Calculated properties

Ba2MgZn3Ga4 (P-4m2) was studied in r2SCAN+SOC, where its DOS within ~0.4 eV of E_F equals 0.486 states/eV per atom. Within r2SCAN+D3(BJ), oxygen replacing carbon (next to 1 Hf and 5 Ti) in Hf2Ti3C4 (C2/m) (substituted fraction x = 1/12) is found to have a DOS within ~0.4 eV of E_F of 0.301 states/eV per atom.